LAK on r2SCAN geometries run on amorphous gallium zinc oxide with an atomic Ga:Zn ratio of 1:1, Zn atom (neighbours O at 1.92, 1.98, 2.05 and 2.17 Å; nearest metal Ga at 2.82 Å; 2.34 Å from the defect) at an O vacancy with one H 2.5 Å away (charge 0; as H on metal; the missing O was bonded to 1 Ga and 2 Zn; the metals nearest to the vacant site are Ga at 1.6 Å, Zn at 1.7 Å, Zn at 2.3 Å, Ga at 3.2 Å and Ga at 3.4 Å) (remark: not checked against measurements; a learned potential made the glass; the isotropic part lacks core polarization; this form is never the stable one in HSE06) finished: isotropic value of the ⁶⁷Zn hyperfine A tensor = -5.0 MHz, principal value of A(⁶⁷Zn) with the smallest magnitude = -3.6 MHz, intermediate-magnitude principal value of the ⁶⁷Zn hyperfine tensor = -5.7 MHz, ⁶⁷Zn hyperfine coupling Azz (largest-magnitude principal value) = -5.9 MHz
HSE06 on r2SCAN geometries run on amorphous gallium zinc oxide with an atomic Ga:Zn ratio of 1:5, Zn atom (neighbours O at 1.93, 1.99, 2.03 and 2.05 Å; nearest metal Zn at 2.79 Å; 2.67 Å from the defect) at an O vacancy holding one H (charge 0; as H on metal; the missing O was bonded to 1 Ga and 2 Zn; nearest metals Zn at 1.8 Å, Zn at 2.1 Å, Zn at 2.7 Å, Ga at 2.7 Å and Zn at 2.8 Å) (remark: not checked against measurements; a learned potential made the glass; the isotropic part lacks core polarization; this form is never the stable one in HSE06) finished: isotropic value of the ⁶⁷Zn hyperfine A tensor = 14.5 MHz, principal value of A(⁶⁷Zn) with the smallest magnitude = 13.5 MHz, intermediate-magnitude principal value of the ⁶⁷Zn hyperfine tensor = 14.4 MHz, ⁶⁷Zn hyperfine coupling Azz (largest-magnitude principal value) = 15.5 MHz
LAK on r2SCAN geometries run on amorphous mixed oxide of indium, gallium and zinc in the atomic proportions 4:1:1, Zn atom (neighbours O at 1.83, 1.96 and 2.04 Å; nearest metal Ga at 2.67 Å; 1.85 Å from the defect) at an O vacancy (charge +1; the missing O was bonded to 2 In, 1 Ga and 1 Zn; nearest metals Zn at 1.9 Å, Ga at 2.0 Å, In at 2.5 Å, In at 2.7 Å and Ga at 3.2 Å) (remark: not checked against measurements; a learned potential made the glass; the structure isn't a minimum in HSE06; the isotropic part lacks core polarization; this form is never the stable one in HSE06) finished: isotropic value of the ⁶⁷Zn hyperfine A tensor = 98.0 MHz, principal value of A(⁶⁷Zn) with the smallest magnitude = 84.0 MHz, intermediate-magnitude principal value of the ⁶⁷Zn hyperfine tensor = 92.0 MHz, ⁶⁷Zn hyperfine coupling Azz (largest-magnitude principal value) = 119 MHz
r2SCAN run on amorphous indium zinc oxide with an atomic In:Zn ratio of 1:3, Zn atom (neighbours O at 1.88, 1.90 and 1.96 Å; nearest metal Zn at 2.58 Å; 2.14 Å from the defect) with the most spin in its sphere at an O vacancy holding one H (charge 0; as H on metal; the missing O was bonded to 1 In and 3 Zn; nearest metals Zn at 1.6 Å, In at 2.1 Å, Zn at 2.1 Å, Zn at 2.1 Å and Zn at 3.1 Å) (remark: not checked against measurements; a learned potential made the glass; it may ionize in a larger cell; the isotropic part lacks core polarization; this form is never the stable one in HSE06) finished: isotropic value of the ⁶⁷Zn hyperfine A tensor = 140 MHz, principal value of A(⁶⁷Zn) with the smallest magnitude = 129 MHz, intermediate-magnitude principal value of the ⁶⁷Zn hyperfine tensor = 132 MHz, ⁶⁷Zn hyperfine coupling Azz (largest-magnitude principal value) = 159 MHz
r2SCAN run on amorphous indium zinc oxide with an atomic In:Zn ratio of 1:1, Zn atom (neighbours O at 1.87 and 1.91 Å; H at 1.66 Å; nearest metal Zn at 2.78 Å; 1.66 Å from the defect) at an O vacancy holding one H (charge 0; as H on metal; the missing O was bonded to 1 In and 2 Zn; nearest metals Zn at 1.8 Å, Zn at 1.9 Å, In at 2.7 Å, Zn at 3.2 Å and Zn at 3.7 Å) (remark: not checked against measurements; a learned potential made the glass; the isotropic part lacks core polarization; this form is never the stable one in HSE06) finished: isotropic value of the ⁶⁷Zn hyperfine A tensor = -3.5 MHz, principal value of A(⁶⁷Zn) with the smallest magnitude = 3.9 MHz, intermediate-magnitude principal value of the ⁶⁷Zn hyperfine tensor = -6.1 MHz, ⁶⁷Zn hyperfine coupling Azz (largest-magnitude principal value) = -8.3 MHz
r2SCAN run on amorphous InGaZnO4 of low density (5.53 g/cm³), Zn atom (neighbours O at 1.89 and 1.92 Å; nearest metal Zn at 2.45 Å; 2.24 Å from the defect) with the most spin in its sphere at an O vacancy holding one H (charge 0; as H on metal; the missing O was bonded to 1 In and 2 Zn; nearest metals Zn at 1.5 Å, Zn at 2.2 Å, In at 2.3 Å, Ga at 3.0 Å and Zn at 3.4 Å) (remark: not checked against measurements; a learned potential made the glass; it may ionize in a larger cell; the isotropic part lacks core polarization; this form is never the stable one in HSE06) finished: isotropic value of the ⁶⁷Zn hyperfine A tensor = 437 MHz, principal value of A(⁶⁷Zn) with the smallest magnitude = 425 MHz, intermediate-magnitude principal value of the ⁶⁷Zn hyperfine tensor = 430 MHz, ⁶⁷Zn hyperfine coupling Azz (largest-magnitude principal value) = 457 MHz
r2SCAN run on amorphous gallium zinc oxide with an atomic Ga:Zn ratio of 2:1, Zn atom (neighbours O at 1.95, 1.96, 2.03 and 2.46 Å; nearest metal Zn at 3.01 Å; 2.07 Å from the defect) at an O vacancy with one H 3.0 Å away (charge 0; as H on metal; the missing O was bonded to 2 Ga and 2 Zn; the metals nearest to the vacant site are Ga at 1.9 Å, Zn at 2.1 Å, Ga at 2.1 Å, Zn at 3.2 Å and Ga at 3.2 Å) (remark: not checked against measurements; a learned potential made the glass; the isotropic part lacks core polarization; this form is never the stable one in HSE06) finished: isotropic value of the ⁶⁷Zn hyperfine A tensor = 53.2 MHz, principal value of A(⁶⁷Zn) with the smallest magnitude = 50.1 MHz, intermediate-magnitude principal value of the ⁶⁷Zn hyperfine tensor = 50.5 MHz, ⁶⁷Zn hyperfine coupling Azz (largest-magnitude principal value) = 59.0 MHz
LAK on r2SCAN geometries run on amorphous Ga-Zn oxide (Ga:Zn = 5:1), Zn atom (neighbours O at 1.89, 1.93 and 1.98 Å; H at 1.74 Å; nearest metal Ga at 2.93 Å; 1.74 Å from the defect) at an O vacancy holding one H (charge 0; as H on metal; the missing O was bonded to 2 Ga and 1 Zn; nearest metals Ga at 1.8 Å, Zn at 2.0 Å, Ga at 2.2 Å, Ga at 2.6 Å and Ga at 2.8 Å) (remark: not checked against measurements; a learned potential made the glass; it may ionize in a larger cell; the isotropic part lacks core polarization; this form is never the stable one in HSE06) finished: isotropic value of the ⁶⁷Zn hyperfine A tensor = 44.1 MHz, principal value of A(⁶⁷Zn) with the smallest magnitude = 40.4 MHz, intermediate-magnitude principal value of the ⁶⁷Zn hyperfine tensor = 40.7 MHz, ⁶⁷Zn hyperfine coupling Azz (largest-magnitude principal value) = 51.2 MHz